Calculated properties

| Compound | System | Functional | Remark | Shortest adsorbate–surface Mg–As distance [Å] | Shortest adsorbate–surface C–Ga distance [Å] | Largest Mg-C bond length change upon adsorption [Å] | Largest adsorption-induced change in C-C bond length [Å] | Largest C-H bond length change upon adsorption [Å] |
|---|---|---|---|---|---|---|---|---|
| MgCp2 adsorbed on bare In0.5Ga0.5As(110) | adsorbed without dissociation, 0.69/nm² | r2SCAN+rVV10 | partly dissociated, with a bond stretched by over 18%; the alloy is an ordered stand-in | 2.58 | 2.21 | 1.387 | -0.036 | 0.010 |